crystal; space group; case; functional; remark; net spin magnetisation per cell [μ_B]; largest atomic spin magnetic moment [μ_B]
MgO3Zn2; P3m1, #156; lithium at the magnesium position (site 1 of 2), 1 of 6 replaced; PBE0; doubtful; 0.114; 0.023